orthorhombic MgN2Si (Pna2_1, #33), -0.5% biaxial strain in the (010) plane by PBE → calculated electronic band gap 4.04 eV [measured: unstrained MgN2Si (Pna21): band gap = 5.6 eV (X-ray emission and absorption)]
CdSeTeZn (R3m, #160), +0.8% biaxial strain in the (0001) plane by PBE → lowest Γ-point phonon frequency excluding acoustic modes (imaginary reported as negative) 39.44 cm-1
AlGa3P4 (Cm, #8), -1% biaxial strain in the (010) plane by r2SCAN → a 12.67 angstrom, lattice constant b 3.880 angstrom, lattice parameter c 6.615 angstrom, crystallographic density Dx 3.736 g cm⁻³, average nearest-neighbor distance 2.345 angstrom, minimum first-shell coordination distance d_min of Ga 2.344 angstrom
Heusler TaRu2Al (Fm-3m) by PW91 → calculated electronic band gap 0.00 eV
Ge2Pb3Te5 (R-3m, #166) by PET-OMat-S (machine-learned potential) → second-order elastic constant C44 37.78 GPa
Ga4S2SeTe (Fmm2, #42) by MACE-MPA-0 (machine-learned potential) → volume per atom 25.3 Å^3/atom
S6SeSn2TaTeV (P3m1, #156), +2.4% biaxial strain in the (0001) plane, other dimensions held by r2SCAN → calculated electronic band gap 0.00 eV
Si2TaTi (Pmm2, #25) by rSCAN → N(E) within ~0.2 eV of EF 0.500 states/eV per atom, mean carrier speed at the Fermi energy 5.366 10⁵ m/s
N2SiZn (P3m1, #156) by PET-OMAD-S (machine-learned potential) → formation energy -0.62 eV atom⁻¹
AlB2Sb3 (Imm2, #44) by SevenNet-l3i5 (machine-learned potential) → volume per atom 21.9 Å^3/atom
GdB6 (Pm-3m) by PBE → magnetic moment 1.01 μB/atom
Cu3Ni (R-3m, #166), +1% biaxial strain in the (0001) plane, other dimensions held by PBE → average nearest-neighbor distance 2.536 angstrom, minimum first-shell coordination distance d_min of Cu 2.528 angstrom, longest Cu–neighbour distance in the first coordination sphere 2.577 angstrom
AlFePdRh (Pmmm, #47) by PBEsol (remark: not the ground state) → crystallographic density Dx 9.077 g cm⁻³, average nearest-neighbor distance 2.581 angstrom, a 2.909 angstrom, lattice constant b 4.265 angstrom, lattice parameter c 4.307 angstrom, average nearest-neighbor distance at the 12-coordinate Pd site 2.717 angstrom
AgSbCl4 (C2/m), +1% biaxial strain in the (100) plane by vdW-DF-cx → volume per atom 27.2 Å^3/atom
Ge5Si3 (Cm, #8), +3% uniaxial strain along [100] by Tersoff (force field) → strain energy per atom 9.288 meV atom⁻¹, uniaxial stress σ (positive in tension) 4.559 GPa
LiSbS2 (P-3m1) by PBE (remark: without LO-TO splitting) → maximum zone-center phonon frequency (no LO-TO splitting) 318 cm-1
S2SeTeZn4 (Cm, #8) by PW91 → hole eff. mass (directional harmonic avg.) 0.309 m0
Ge2MoTi (P-6m2, #187), +2.4% biaxial strain in the (0001) plane by r2SCAN → volume per atom 16.2 Å^3/atom
TmAg2B2C (I4/mmm) by PBE → crystallographic density Dx 8.249 g cm⁻³, average nearest-neighbor distance 1.970 angstrom, a 3.810 angstrom, lattice parameter c 11.60 angstrom, average nearest-neighbor distance at the 4-coordinate Ag site 2.400 angstrom
O9Pb3Ti2Zr (Pmm2, #25), +3% biaxial strain in the (010) plane, other dimensions held by LDA → hole eff. mass (directional harmonic avg.) 0.524 m0, strain energy per atom 16.51 meV atom⁻¹, average in-plane normal stress (+ tensile, − compressive) 6.674 GPa
AgCl2Na (P4/mmm, #123), +0.8% biaxial strain in the (110) plane by SevenNet-l3i5 (machine-learned potential) → volume per atom 22.7 Å^3/atom
Na2KInF6 (Fm-3m) by PBEsol (remark: doubtful) → hole eff. mass (directional harmonic avg.) 1.905 m0
Al2CuO4 (Fd-3m, #227), on the lattice of CuGa2O4 by MACE-MPA-0 (machine-learned potential) → longitudinal sound velocity vl (polycrystalline) 6.837 km/s, isotropic aggregate VS 3.880 km/s, θD from the mean sound velocity 582.5 K
Ba2BiNbO6 (P4/mmm, #123) by PBEsol (remark: doubtful: it includes the strain energy of another functional's geometry) → formation energy -2.47 eV atom⁻¹